borophosphosilicate glass (Si$_{28}$B$_{6}$P$_{4}$O$_{75}$, B:P:Si = 3:2:14), reaction P-O + HBr → P-Br + H-O of one molecule with one P-O bond, at one 1.58 Å bond picked as typical, with the attacked P bonded to 4 O, and the leaving O to 1 B and 1 P at an angle of 140° to the bond, with the molecule beside it, before it reacts by r2SCAN+rVV10 (remark: the glass is a bond-switching model) → Bader charge of the attacked P 3.81 e, Bader charge of the leaving O -1.58 e, Bader charge of the molecule's Br -0.47 e, Bader charge of the transferred H 0.41 e
low quartz (SiO$_{2}$), defect pair of tin at the silicon position and tin at the silicon position, charge -1, spin 1/2, about C1 symmetry, nucleus: Sn with 4 O at 1.94 to 2.03 Å, part of the defect, 2.03 Å from the atom with the most spin by DD-PBE0 on HSE06 geometries (remark: a lower, rearranged state exists) → net spin on the atom (in its Voronoi cell) 0.243 electrons
solid Ni(tBu-dad)2, molecular crystal, space group P21/c by rev-vdW-DF2 → mean Ni-N bond length 1.888 Å, shortest intermolecular C-H contact 2.72 Å, shortest intermolecular H-H contact 2.22 Å, shortest intermolecular C-C contact 3.68 Å
IrO$_{2}$ (iridium oxide) (P4$_{2}$/mnm), rhodium at the oxygen position, element-rich limits at μ$_{i}$ = μ$_{i}$(pure element) or where a vacancy formation energy reaches zero, other compounds neglected by optB86b-vdW on r2SCAN geometries (remark: not checked against measurements) → solution energy (Ir-rich, Rh from bulk Rh) 4.98 eV, solution energy (O-rich, Rh from bulk Rh) 6.40 eV
reaction Ir(MeCp)(chd)* → Ir(chd)* + (MeCp)* on Ir(111) precovered with 5.6 CO per nm², 1.61 nm² cell, chd: 1,3-cyclohexadiene by optB88-vdW//rev-vdW-DF2 (remark: the same calculation in rev-vdW-DF2 missed its lab check on clean surfaces' barriers; includes a transfer of charge that depends on the cell, and is probably overstated; DFT didn't follow the whole path) → activation barrier from the adsorbed reactant 0.82 eV
gas-phase dissociative ionization e⁻ + Ti(NMe2)(OH)2 → Ti(OH)2 + NMe2⁺ (rearranged) + 2 e⁻ by CCSD(T)//ωB97X-D3(BJ) (remark: not checked against measurements) → thermochemical threshold energy at 0 K 9.48 eV
a rearranged form of amorphous Ta2O5 with OH, after adsorbing 3.1 HCl per nm², 1.27 nm² cell by r2SCAN+rVV10 (remark: one patch of a glass that a learned potential made; the starting surface has a lower form) → shift of the vacuum level from the unmodified surface (against the potential deep in the slab) 1.13 eV
BAs (F-43m), interstitial Li at the As core of the 30° Shockley partial, Burgers vector 1/6⟨112⟩, line along ⟨110⟩, glide plane (111), core structure: glide set, with its core atoms paired along the line, one defect per 13.5 Å of line by HSE06 on r2SCAN geometries (remark: the same calculation in r2SCAN missed its lab check in Si; the core shifts or is rebuilt, so it depends on the defects' spacing; includes the potential of a charged line, which depends on the cell) → binding energy to the dislocation (positive if they attract, Fermi level 0.12 eV above the valence band) 0.15 eV, binding energy to the dislocation (positive if they attract, Fermi level 1.16 eV above the valence band) 1.41 eV
gaseous SnFCl2, name: dichlorofluorotin by binary-encounter-Bethe (BEB) theory on G0W0 levels//ωB97X-D3(BJ) (remark: not checked against measurements) → total electron-impact ionization cross section at 100 eV 10.8 Å², total electron-impact ionization cross section at 200 eV 8.56 Å², total electron-impact ionization cross section at 500 eV 5.01 Å², total electron-impact ionization cross section at 1000 eV 3.03 Å²
clean RuAl(110) surface, ordered monolayer of the thiol C11H24S (R-SH → RS* + ½ H2, R = undecyl), molecular coverage 3.99 nm⁻², 1 per periodic cell by rev-vdW-DF2 (remark: this kind of calculation missed its lab check; r2SCAN+rVV10's magnetism here may be an artefact; such changes were mostly too negative) → change in work function on coating -1.19 eV
amorphous In-Ga-Zn-O (In:Ga:Zn = 1:1:2), In atom (neighbours O at 2.02, 2.11, 2.20, 2.26 and 2.28 Å; nearest metal Zn at 2.96 Å; 2.24 Å from the defect) at an O vacancy with one H 2.1 Å away (charge 0; as H on metal; the missing O was bonded to 1 In, 1 Ga and 2 Zn; the metals nearest to the vacant site are Zn at 1.6 Å, Zn at 1.9 Å, In at 2.2 Å, Ga at 3.0 Å and Ga at 3.5 Å) by r2SCAN (remark: a learned potential made the glass; it may ionize in a larger cell; this form is never the stable one in HSE06) → net s spin on the atom (in its PAW sphere) 0.007 electrons, net p spin on the atom (in its PAW sphere) 0.010 electrons, net d spin on the atom (in its PAW sphere) 0.007 electrons
a (111) superlattice of perovskite SrTiO3 and BaTiO3, 1 and 3 cation planes in turn, stress-free, space group R3m, pseudocubic axes a ≤ b ≤ c by LDA (remark: the same calculation in r2SCAN+rVV10 missed its lab check; the cell is polar, so this may be a frozen ferroelectric's response; omits the quantum motion that keeps real SrTiO3 non-polar) → soft-mode share of the ionic permittivity along a 0.28, soft-mode share of the ionic permittivity along b 0.28, soft-mode share of the ionic permittivity along c 0.28